Computed values

| crystal | space group | case | method | remark | result |
|---|---|---|---|---|---|
| alpha-Ti | - | Vac(Ti)-mediated Re(Ti) diffusion, path: the lowest for long-range travel within one plane | RPBE | a rival form or path lies close; the same calculation in PBEsol missed its lab check | lowest principal value of the elastic dipole difference, saddle point minus orientation-averaged ground state (positive = expansive) -4.3 eV; intermediate principal component of the activation elastic dipole, saddle point minus orientation-averaged ground state (positive if it expands the crystal) -0.9 eV; largest principal value of the saddle-point elastic dipole tensor relative to the orientationally averaged ground-state dipole tensor (positive for lattice expansion) 3.9 eV |
| a-InGaZnO4 obtained at a quenching rate of 270 K ps⁻¹ | - | In atom (bonded to 4 O at 2.02 to 2.08 Å), undefected host, quenched structure no. 7 | DFT (r2SCAN) | such values missed their lab check, which had only other elements; a learned potential made the glass | ¹¹⁵In NQCC (C_Q) 213 MHz; asymmetry ηQ of the quadrupole coupling tensor 0.77 |
| gaseous tetrakis(ethylmethylamido)titanium (Ti(NEtMe)4) | - | N atom (bonded to 2 C and Ti; one of 4 alike), isolated molecule | PBEsol ΔSCF on r2SCAN+rVV10 geometries | - | N 1s BE (vs. E_vac, one-point calibration to experiment) 402.78 eV; EB(N 1s) − EB(N 1s of N bonded to 3 H in gas-phase NH3) -2.74 eV |
| Pca2_1 ZrO2:(La,Ge) with 6.25% La and 3.12% Ge on the cation sublattice and 1.56% charge-compensating V_O on the O sublattice | - | stress-free, single Zr29La2GeO63 special quasirandom structure, lowest-barrier path found without constraints for polarization reversal in 32 formula units | DFT (PBEsol) | not checked against measurements; its saddle is one of uniform reversal | transition-state energy for polarization switching, relative to the initial polar state 18.6 meV per formula unit |
| tetragonal Os2Al3 | I4/mmm, No. 139 | - | DFT (PBEsol) | not checked against measurements | electron-phonon interaction constant lambda 0.235; λtr (∥ a) 0.245; λtr along the c axis 0.245; logarithmic average phonon frequency ω_log 19.0 meV |
| SiO2 (amorphous, 4.1 surface OH per nm²) | - | C atom (in C7H11NZr; bonded to H, 2 C and Zr; one of 5 alike) of the adsorbed product of the step O-H* + O-Zr(C5H5)(NMe2)2* → (O)2Zr(C5H5)(NMe2)* + HNMe2 (earlier: ZrCp(NMe2)3 binds at O-H and loses NMe2 as HNMe2), 0.69 nm⁻² coverage | HSE06 ΔSCF on r2SCAN+rVV10 geometries | its lab check passed, but had no case like this; one small patch, and a learned potential made the glass; the surface is metastable, as it has a lower form; the product may have lower forms | C 1s binding energy (referenced to the vacuum level of the adsorbate-free surface, calibrated to one measured line) 290.79 eV |
| single Fe atom on freestanding 1T-ZrS2 monolayer with two S vacancies at nearest sites on opposite faces | - | in its adsorbed configuration | r2SCAN+rVV10 | - | electrons lost by Fe according to Bader charge analysis -0.23 e; closest Fe–S distance 2.23 Å; closest Fe–Zr distance 2.69 Å |
| gas-phase reaction SiH2Et2 → SiH2Et + Et | - | - | r2SCAN-D4//PBE0-D3(BJ) | - | bond dissociation enthalpy at 298 K 325.0 kJ/mol |
| the gas-phase dissociation MoCl2(CO)2⁻ → MoCl(CO)2 + Cl⁻ | - | - | ωB97M-V//ωB97X-D3(BJ) | not checked against measurements; a ground state's spin is unsure | energy change on dissociation at 0 K 3.14 eV |
| amorphous SiCN:H with a hydrogen content of 39 at.% (simulation cell Si36N22C28H54) | - | reaction Si-N + HF → Si-F + H-N of one molecule with one Si-N bond, one representative scissile bond of 1.73 Å making angles of 100° and 131° at N, first shells: 1 H and 3 N around the attacked Si, 3 Si around the leaving N | rev-vdW-DF2 on r2SCAN+rVV10 geometries | the same calculation in r2SCAN+rVV10 missed its lab check on reaction energies; the glass is a bond-switching model; the attacked bond doesn't fully break | overall reaction energy from the free gas molecule and guest-free glass to the product (negative if downhill) -0.10 eV |
| second intermediate in the aqueous oxidation of the Ga-As bond of Ga(OH)2(H2O)-AsH2 (a cluster model of GaAs) by H2O2 with H3O⁺ | - | 3 further explicit waters, etchant at 1 mol/L, its parts already together, multistep oxidation; at this point: with the bond whole and no new group other than water on the metal after the oxidant has split | ωB97M-V/SMD//B3LYP-D4 | - | Wiberg bond index of the Ga–As bond to the leaving group 0.69; IAO charge on the central Ga atom 1.21 e; IAO partial charge of the leaving arsenic atom 0.87 e |
| gas-phase dissociation PCl2(OEt)⁺ → PCl2⁺ + OEt | - | - | ωB97M-V//ωB97X-D3(BJ) | not checked against measurements; a structure keeps a stray imaginary mode | energy change on dissociation at 0 K 3.01 eV |
| CF3 adsorbed on bare W(110) | - | coverage 0.88 per nm², reacted: split into CF (on W) and 2 × F (on W), 2 C-F bonds opened | rev-vdW-DF2 | the same calculation in r2SCAN+rVV10 missed its lab check; other products may be lower | energy of reactive adsorption from the gas phase, negative for exothermic adsorption -5.99 eV |
| bare m-ZrO2(-111) with adsorbed CF2 | - | molecular adsorbate, areal density 0.75 nm⁻² | ωB97M-V//r2SCAN+rVV10 | not checked against measurements; partly dissociated, with a bond stretched by over 18%; at best metastable, as a reacted form is lower in r2SCAN+rVV10; a bond of the surface opens | adsorption energy, defined as E(adsorbate/surface) − E(surface) − E(free adsorbate) -1.94 eV |
| bare NiSi(010), in the setting Pnma, whose b is the shortest axis | - | Cl atom (bonded to Si of the surface) of adsorbed atomic Cl, coverage 0.89 per nm² | PBEsol ΔSCF on r2SCAN+rVV10 geometries | not checked against measurements; the thin slab distorts; the surface is metastable, as it has a lower form | Cl 2p3/2 binding energy shift relative to Cl bonded to H in gas-phase HCl (work function of the adsorbate-free surface added) -3.98 eV |
| the gas-phase reaction H2O + cyclo[NHSiH2NHSiH2] → NH2SiH2NHSiH2OH | - | second reactant: a molecular model of a silazane ring of two Si; surface modeled: silicon nitride | PW6B95-D3(BJ)//ωB97X-D3(BJ) | not checked against measurements; a structure keeps a stray imaginary mode | ΔH‡(298 K) relative to separated reactants on the singlet surface 52.3 kJ/mol |
| reaction Al(C2H5)3(g) + 1/4 [CuCl]4(g) → Cu(s) + Al(C2H5)2Cl(g) + 1/2 C2H4(g) + 1/2 C2H6(g) | - | - | rev-vdW-DF2 | this method missed its lab check, putting depositions too far uphill | ΔE_rxn (electronic) -1.28 eV; thermodynamic driving force as ΔG of reaction at 200 °C, each gas at 1 bar -1.71 eV; thermodynamic driving force as ΔG of reaction at 300 °C, each gas at 1 bar -1.80 eV; thermodynamic driving force as ΔG of reaction at 400 °C, each gas at 1 bar -1.89 eV |
| gas-phase dissociative electron attachment e⁻ + MgEt(OH) → Mg(OH) + C2H5⁻ | - | - | B2GP-PLYP-D3(BJ)//ωB97X-D3(BJ) | not checked against measurements | thermochemical reaction threshold ΔE(0 K) 2.68 eV |
| the gas-phase reaction AlCl(NH2)2 → AlCl(NH2) + NH2 | - | - | ωB97M(2)//PBE0-D3(BJ) | not checked against measurements | bond dissociation enthalpy at 298 K 449.9 kJ/mol |
| CHCHCCCHCHCC(a) → CCCHCHCC(a) + C2H2(a), IrAl(110), Al/Ir termination | - | - | r2SCAN+rVV10//rev-vdW-DF2 | not checked against measurements | reaction energy with each species adsorbed separately -0.19 eV |
| the reaction AlH3* → AlH2* + H* on Al/Ni-terminated NiAl(110) | - | - | harmonic transition-state theory on RPBE//rev-vdW-DF2 | - | log10 of the forward rate coefficient in s⁻¹ at 200 °C 13.0; log10 of the forward rate coefficient in s⁻¹ at 300 °C 13.1; log10 of the forward rate coefficient in s⁻¹ at 400 °C 13.1; log10 of the site-normalized backward rate constant in s⁻¹ at unit coverages, 300 °C 10.6; log10 of the probability of reaction per surface impingement from the gas at 300 °C 0.0 |
| the reaction RhCp(CO)2(g) + 3/2 SiH2Cl2(g) → RhSi(s) + CpH(g) + 1/2 SiCl2(g) + 2 CO(g) + 2 HCl(g) | - | - | CCSD(T) with measured sublimation enthalpies and rev-vdW-DF2's formation energy of the solid | - | enthalpy of reaction at 298 K 1.19 eV |
| the aqueous oxidation of the Si-H bond of Si(SiH3)3-H (a cluster model of silicon) by H2O2 with H3O⁺ | - | 3 further explicit waters, etchant at 1 mol/L, its parts already together, one-step oxidation | ωB97M-V/C-PCM//B3LYP-D4 | this method missed its lab check; the change with temperature is unreliable; probably too high, as this functional overestimates saddles with a long O-O bond | log10 of the per-bond transition state theory rate in s⁻¹ at 80 °C with 1 M preformed etchant complex -8.8 |
| tetragonal P42/nmc Hf0.5Zr0.5O2 co-doped with Ta on 6.25% of cation sites and N on 3.12% of anion sites | - | fully relaxed, single Hf15Zr15Ta2O62N2 SQS | DFT (r2SCAN) | the same calculation in r2SCAN+rVV10 missed its lab check; the tetragonal cell has distorted in this method | energy above the polar orthorhombic phase (Pca2_1) 49.1 meV per formula unit |
| tetragonal (P42/nmc) Hf0.5Zr0.5O2 with Ti on 12.5% of the cation sites | - | clamped to the polar phase's (111) plane at 0% biaxial strain, in its own lowest orientation, one quasi-random Hf14Zr14Ti4O64 cell | r2SCAN+rVV10 | the tetragonal cell is distorted, and is tetragonal only on average | effective coordination of O atoms 3.0; average bond length lav of O 2.095 Å |
| C11b MoSi2(110) / 4 atomic planes of hcp Ru(0001) / C11b MoSi2(110) junction | - | layers bottom-up, 1:3:1 surface cells, max. strain 2.4%, close-packed directions parallel | LAK + Landauer transport | the same calculation in r2SCAN missed its lab check on sharp joins of pure metals; an idealized interface; sensitive to the cell, as the crystal has few channels | RA product 24.5 fΩ m²; average reflection probability R 72.2 %; Landauer conductance divided by cross-sectional area 0.02951 ×10¹⁵ S/m² |
| N occupying the oxygen site in amorphous 2:1:2 In-Ga-Zn oxide | - | at an O site with original Zn–O bonds of 1.93 and 1.93 Å and In–O bonds of 2.16 and 2.22 Å | DFT (r2SCAN) | a learned potential made the glass; not checked against measurements, and a related check on crystals missed; one site in one model | energy change on filling the oxygen vacancy from ½N2 (charge 0 before and -1 after, Fermi level at the conduction band edge, negative if favourable) 0.19 eV; energy change on filling the oxygen vacancy from ½N2 (charge +2 before and -1 after, Fermi level at the conduction band edge, negative if favourable) 0.41 eV |
| monoclinic (P21/c) HfO2 | - | clamped to the polar phase's (111) plane at -1% biaxial strain, in its own lowest orientation | DFT (r2SCAN) | not checked against measurements; the monoclinic phase is strongly distorted | ⟨ε^S⟩, static relative permittivity 21.9; clamped out-of-plane static permittivity, long axis ≈55° and twofold axis ≈55° from the film normal, normal within its acute angle 20.0; direction-averaged optical permittivity 4.53; smallest eigenvalue of the static εr tensor at zero strain change 14.8; middle principal static relative permittivity at fixed strain 21.3; highest principal component of the static clamped-strain permittivity 29.6 |
| gas-phase dissociative ionization e⁻ + 4-FC6H4NH2 → C6H6N (SMILES Nc1cc[c]cc1) + F⁺ + 2 e⁻ | - | parent molecule: 4-fluoroaniline | ωB97M-V//ωB97X-D3(BJ) | - | thermochemical reaction threshold ΔE(0 K) 22.94 eV |
| an isolated pair of neutral Sn and Tl atoms | - | lowest electronic state found, relative to the separate atoms | scalar-relativistic LDA | not checked against measurements | V(r = 0.4 Å) 8753.1 eV; V(r = 0.45 Å) 6124.5 eV; V(r = 0.5 Å) 4439.0 eV; V(r = 0.6 Å) 2497.1 eV; V(r = 0.7 Å) 1446.2 eV; V(r = 0.8 Å) 864.3 eV |
| the reaction Ti(N(CH3)2)2Cl* + Al(CH3)3Cl* → Ti(N(CH3)2)2(CH3)Cl* + Al(CH3)2Cl* on Al-terminated Al3Ti(110) | - | - | harmonic transition-state theory on optB88-vdW//rev-vdW-DF2 | the same calculation in rev-vdW-DF2 missed its lab check on barriers | base-10 logarithm of the per-site forward rate constant in s⁻¹ at 200 °C and unit coverages -0.3; base-10 logarithm of the per-site forward rate constant in s⁻¹ at 300 °C and unit coverages 1.7; base-10 logarithm of the per-site forward rate constant in s⁻¹ at 400 °C and unit coverages 3.2 |
| aqueous cleavage of the Zn-O bond of Zn(OH)(H2O)2-OSn(OH)3 (a cluster model of an oxide of In, Ga, Zn or Sn, such as IGZO or ITO) by acid hydrolysis with H3O⁺ | - | hydrolysis reaction, 3 additional explicit waters, etchant concentration 1 mol/L | LC-ωPBE-D3(BJ)/SMD//B3LYP-D4 | this method missed its lab check; includes the metal's uptake of water; the metal may hold too few waters; forms with a further bridge, which can be much lower, were left out | activation free energy ΔG‡ for breaking the Zn-O bond at 25 °C (referenced to infinitely separated reactants) -85.7 kJ/mol; relative Gibbs energy of the post-reaction complex (25 °C, separated reactants as zero) -95.7 kJ/mol |